Calculated properties

Compound  Space group  Theory  ⟨q_Bader⟩(Na) [e]  ⟨q_Bader⟩(Ru) [e]  ⟨q_Bader⟩(O) [e]
NaRuO3  R-3  r2SCAN meta-GGA  0.89  2.11  -1.00